The etch step (*Si)Si(OH)3 + HCl(g) → *SiH + SiCl(OH)3(g) (HCl breaking the last Si-Si back bond) on H-covered Si(111) with one adatom bound to each topmost Si (A_cell = 1.15 nm²) was studied in r²SCAN+rVV10, where its Si-Cl distance at the transition state (a bond that the reaction forms) equals 2.89 Å, its Si-H distance at the transition state (a bond that the reaction forms) equals 1.80 Å, its Cl-H distance at the transition state (a bond that the reaction breaks) equals 1.76 Å, its Si-Si distance at the transition state (a bond that the reaction breaks) equals 2.62 Å and its lower bound on the transition state's imaginary frequency equals 692 cm-1.